Simulation summary

Task: estimate the TASK result for H interstitial near the amorphous HfO2/amorphous In2O3 interface (4.9 Å from interface 1 in a-In2O3, bonded to 1 O for q = +1 and to 1 In for q = -1) (remark: one site in one model; shallow levels aren't counted).
Answer: stable charge state across the a-In2O3 band gap 1 e